Calculated properties

| crystal | functional | minimum interfacial distance [Å] | interface dipole (ID) [eV] |
|---|---|---|---|
| Pnma SrZrO3(101) on Fd-3m Si(100) | r²SCAN+rVV10 | 1.69 | -1.94 |